Formula; Symmetry; Case; Method; Result
NaFeF₃; #63; (130)-oriented surface, outermost layer NaF, subsurface 2 F; r2SCAN+U; atom-projected moment m of the Fe atoms closest to the surface 3.40 Bohr magnetons
Fe2NiSi; F-43m; (111) surface, ending in half a plane of Ni over Si; r2SCAN meta-GGA; work function Φ 4.55 eV
YTa₃N₆; #11; neutral N vacancy (VN), 2e site (0.47, 0.25, 0.1), under N-rich conditions; r2SCAN meta-GGA; formation energy 0.24 eV
rock-salt SrO; Fm-3m; (210) surface, ending in half a plane of SrO over SrO; r2SCAN meta-GGA; surface energy σ 1.03 J m⁻²
ZrSi₂O₆; #15; neutral O vacancy (VO), 8f (0.14, 0.5, 0.96), under oxygen-rich growth conditions; r2SCAN meta-GGA; formation energy 5.77 eV
SrHf(BO3)2; R-3; (10-14) surface, ending in O over O and SrHfB2O2; r2SCAN meta-GGA; calculated surface bandgap Eg 4.78 eV
Mg2NiRh5B2; P4/mbm; dilute O solute on B's site; r2SCAN meta-GGA; "enthalpy of solution at saturation 4.75 eV; ΔV 3.0 Å³ per solute atom"
ZrVO₄; #13; (010)-oriented surface, outermost layer 2 O, subsurface Zr, from the bulk band edges; r2SCAN+U; VBM depth below vacuum 6.42 eV